Simulation summary

r²SCAN gives cleavage fracture on (10-11) planes in hexagonal Be (P63/mmc) (cut between atomic planes 1.43 Å apart) (remark: not checked against measurements) a relaxed W_sep (1×1 cell, total for the two surfaces) of 3.89 J m⁻², an unrelaxed cleavage energy (total for both faces) of 4.00 J m⁻², a maximum traction under rigid separation of 37.8 GPa, a displacement jump at peak traction of 0.6 Å and an unrelaxed cleavage energy per broken bond of 0.33 eV.
HSE06-D3(BJ)//r2SCAN+rVV10 predicts that the reaction Al* + 3 F* + 3 Ga(NMe2)3(g) → Al vacancy + Al(NMe2)3(g) + 3 GaF(NMe2)2(g) at a top Al atom (originally bonded to 4 F and 2 O) on amorphous AlOF (in a rebuilt form of the surface, 1.39 nm² cell) (remark: r2SCAN+rVV10 missed its lab check on which materials etch; one site of one small amorphous model) has a ΔE_rxn per atom removed (overall reaction) of 6.21 eV.
ωB97M-V//ωB97X-D3(BJ) gives the gas-phase reaction e + GaCl3(OH2) → GaCl2(OH2) + Cl⁺ + 2e (remark: not checked against measurements) a thermodynamic threshold (T = 0 K) of 17.29 eV.
HSE06-D3(BJ)//r2SCAN+rVV10 with a ωB97M-V cluster correction gives the etch step (*Ge)2(*GeH)GeH + HF(g) → (*Ge)2(*GeH)GeF + H2(g) (HF replacing H) on Ge(100)-(2×1):H with one H per dimer atom (1.28 nm² cell) (remark: not checked against measurements) an initial-state adsorption energy E_ad (negative for binding) of -0.18 eV, a ΣE(isolated products) − ΣE(isolated reactants) of -0.28 eV, a reaction energy from separated reactants to adsorbed products of -0.36 eV and an E_des of the gaseous product of 0.07 eV.
r²SCAN gives an O atom (bonded to 1 In and 3 Zn; 2.63 Å from the defect) at an O vacancy (charge 0; the missing O was bonded to 1 In and 3 Zn; nearest metals Zn at 1.7 Å, Zn at 1.9 Å, In at 2.2 Å, Zn at 2.4 Å and Zn at 3.1 Å) in amorphous In-Zn-O with In:Zn = 1:3 (remark: not checked against measurements; a learned potential made the glass; it may ionize in a larger cell; with the core hole its sign may differ) an initial-state oxygen 1s core-electron binding energy minus its mean value in the film without defects of -0.37 eV and a defect-induced initial-state shift in the O 1s binding energy of the same atom of 0.16 eV.
r²SCAN predicts that the point defect Ru_C in diamond (C) (remark: the spin is unsure) has a number of singly occupied orbitals in the +1 charge state of 1, a number of singly occupied orbitals in the 0 charge state of 0.0, a number of singly occupied orbitals in the -1 charge state of 1, a local magnetic moment on the Ru atom in charge state +1, within its PAW sphere of 0.79 μ_B and a local magnetic moment on the Ru atom in charge state -1, within its PAW sphere of 0.38 μ_B.
DD-RSH-CAM predicts that the point defect Zn_i in rutile MgF2 (remark: a lower state may be missing; the guest may have taken a host atom's site; this method missed its lab check on levels) has a zero-phonon line energy E_ZPL for capture of a hole by the defect with charge +1 of 10.30 eV, a Franck–Condon relaxation energy on hole trapping by the +1 charge state of 3.20 eV, an average phonon energy for hole capture in charge state +1 of 49 meV, a lower bound on the HR factor for hole capture at charge +1 of 64.7, a classical nonradiative hole-trapping barrier (defect charge +1 before capture) of 3.93 eV and an E_em (radiative h⁺ capture, initial charge +1) of 7.10 eV.
a collision-limit estimate on r2SCAN-D4//PBE0-D3(BJ) predicts that the gas-phase reaction Mo(iPrCp)2H2 → Mo(iPrCp)2H + H (remark: not checked against measurements) has a log10 of the upper limit to the high-pressure-limit rate constant (s⁻¹) at 200 °C of -13.5, a log10 of the upper limit to the high-pressure-limit rate constant (s⁻¹) at 300 °C of -8.2 and a log10 of the upper limit to the high-pressure-limit rate constant (s⁻¹) at 400 °C of -4.4.
ωB97M-V/SMD//B3LYP-D4 predicts that Sn–O bond cleavage in Sn(OH)3-OSn(OH)3 (a cluster model of SnO2) by OH⁻ in aqueous solution (6 further explicit waters, etchant at 1 mol/L, hydrolysis) (remark: this method missed its lab check; the change with temperature is unreliable; rough, as its top isn't a saddle; the metal has fewer neighbors than in many solids, so may react far more easily than its film; the metal may hold too few waters; ωB97M-V's barriers on metals are below measured ones; forms with a further bridge, which can be much lower, were left out) has a ΔG‡ at 80 °C (maximum rise in G from the reactants or any prior minimum) of 36.1 kJ mol⁻¹ and a log10 of the reaction rate per bond in 1/s from the Eyring equation at 80 °C with 1 M etchant of 7.5.
r²SCAN gives Si at the Mo(110)/TiN(111) coincidence interface with N-terminated TiN (substituting on the most open Mo site, one solute atom per 0.98 nm², matched at 14:13 surface cells, rotated by 0.8°, TiN strained by 0.2% and -2.7%) (remark: not checked against measurements; an idealized interface, with no sites tried inside the TiN) an impurity segregation energy with respect to the substitutional position in bulk Mo (negative = attractive) of -0.17 eV.
LAK on r2SCAN geometries gives an O atom (bonded to 1 In, 1 Ga and 1 Zn; 3.10 Å from the defect) at an O vacancy holding one H (charge +1; as H on metal; the missing O was bonded to 1 Ga and 2 Zn; nearest metals Zn at 1.8 Å, Zn at 2.6 Å, Ga at 3.5 Å, Zn at 3.6 Å and Zn at 3.6 Å) in InGaZnO4 (amorphous) (remark: such values missed their lab check; a learned potential made the glass; includes a lasting rearrangement of the glass) a nuclear quadrupole coupling constant C_Q of ¹⁷O of 4.36 MHz.
PBEsol + Boltzmann transport with a constant mean free path gives rhombohedral La3Ir2 (R-3) (r2SCAN structure) (remark: the same calculation in r2SCAN missed its lab check; the structure isn't fully relaxed) a low-field ordinary Hall constant at 295 K for a field applied along the a direction (positive if hole-like) of -3.15 ×10⁻¹⁰ m³/C, a R_H (ordinary, B → 0, B ∥ c, T = 295 K, negative if electron-like) of -11.7 ×10⁻¹⁰ m³/C and a direction-averaged initial slope dρ_H/dB of the ordinary Hall resistivity at 295 K (negative if electron-like) of -6.01 ×10⁻¹⁰ m³/C.
transition-state theory on r2SCAN+rVV10 gives the reaction O-H* + MoO2(acac)2 → O-MoO(OH)(acac)2* (MoO2(acac)2 = bis(acetylacetonato)dioxomolybdenum) on amorphous TiO2 with 4.1 OH per nm² (1.46 nm² cell, gas at 10 Pa) (remark: this method missed its lab check on sticking probabilities; a higher saddle may lie on the way; a lower path may exist; a lower, reacted state exists; one patch of a glass that a learned potential made; with estimated vibrations) a log10 of the frequency factor for reaction of the adsorbed molecule in s⁻¹ at 250 °C of 12.1 and a log10 of the first-order rate constant for reaction of the adsorbed species, in s⁻¹, at 250 °C of 1.5.
harmonic transition-state theory on optB88-vdW//rev-vdW-DF2 gives the reaction Ti(N(CH3)2)2(NH3)* → Ti(HN(CH3)2)(N(CH3)2)(NH2)* on N/Ti-terminated TiN(100) (remark: the same calculation in rev-vdW-DF2 missed its lab check on barriers) a log10 of the forward rate constant in s⁻¹ at 200 °C of 4.0, a log10 of the forward rate constant in s⁻¹ at 300 °C of 5.7, a log10 of the forward rate constant in s⁻¹ at 400 °C of 6.8 and a log10 of the reverse rate constant in s⁻¹ at 300 °C of 5.8.
CCSD(T)//PBE0-D3(BJ) gives the gas-phase reaction BMe2(NEtMe) → BHMe2 + MeN=CHMe (remark: not checked against measurements) a heat of reaction at 298 K (ΔH, negative if exothermic) of 208.6 kJ mol⁻¹.
ωB97M-V//r2SCAN+rVV10 gives HfCl4 adsorbed on a full inhibitor layer of pivalic acid (bound by tBuCOOH + OH* → C5H9O2* + H2O; 2.8 per nm²) on amorphous SiO2 surface with an OH density of 4.1 nm⁻² (1.45 nm² cell) (remark: not checked against measurements; one patch of a glass that a learned potential made; the slab has a lower form) a ΔE_ads for the molecularly adsorbed state (negative = stable) of -1.34 eV.
r2SCAN+rVV10 with HSE06 band edges gives the point defect O_i in rhombohedral InSe (remark: a further charge may be stable; a lower state may be missing) an only thermodynamically stable charge state of 0.00 e.
ωB97M-V//ωB97X-D3(BJ) gives the reactant complex of the gas-phase protolysis Ir(acac)3 + HCl → Ir(acac)2Cl + Hacac (singlet; Hacac: acetylacetone (enol), acac: acetylacetonate) (remark: not checked against measurements) an enthalpy minus the summed enthalpies of the isolated reactants, all at 298 K of -33.9 kJ mol⁻¹.
RPBE on rescaled rev-vdW-DF2 geometries predicts that Ag substituting for one Pt atom in the first layer of the Pt(111) surface (remark: the same calculation in rev-vdW-DF2 missed its lab check on pure metals) has a reaction energy ΔE for host + Ag(s) → Ag-substituted host + Pt(s) of -0.24 eV and a solute segregation energy (zero at the corresponding site 4.6 Å deep, negative where this site is more stable) of -0.40 eV.
r2SCAN+rVV10 gives wurtzite AlN with Sr on 8.33% of the cation sites and Si on 8.33% of the cation sites (stress-free, one quasi-random Al40Sr4Si4N48 cell) an effective coordination number of Al of 3.9, an average bond length of Al of 1.897 Å, an effective coordination number of Sr of 4.1, an average bond length of Sr of 2.345 Å, an effective coordination number of Si of 3.9 and an average bond length of Si of 1.789 Å.
ωB97M(2) with measured sublimation enthalpies and rev-vdW-DF2's formation energy of the solid gives the reaction NiCp(NO)(g) + 3 SiH2I2(g) → NiSi2(s) + SiI2(g) + 2 C2H2(g) + CO(g) + NH3(g) + 4 HI(g) (remark: the same calculation in ωB97M-V missed its lab check) an enthalpy of reaction at 298 K of 4.80 eV.
r²SCAN gives interstitial K in hexagonal La2O3 (P-3m1) (remark: may be far off, from a poor partition) a Q_Bader(K), q = +1 of 0.73 e and a Q_Bader(K), q = 0 of 0.73 e.
r2SCAN-D4//ωB97X-D3(BJ) gives the gas-phase dissociative ionization e⁻ + B(iPr)Cl2 → B(iPr)Cl⁺ + Cl + 2 e⁻ (remark: not checked against measurements) a thermodynamic threshold (T = 0 K) of 11.66 eV.
HSE06 ΔSCF gives a Si atom (bonded to 4 C at 1.88 to 1.89 Å; 6.9 Å into the 4H-SiC from the interface) in a stack of SiO2 on 4H-SiC(11-20) (remark: atoms' shifts narrowly missed their lab check; one small model of the interface; the frozen core made Si's shifts 12% too large in test molecules) a core-level shift (CLS) of Si 2p from its mean binding energy at interior sites of the 4H-SiC of 0.01 eV.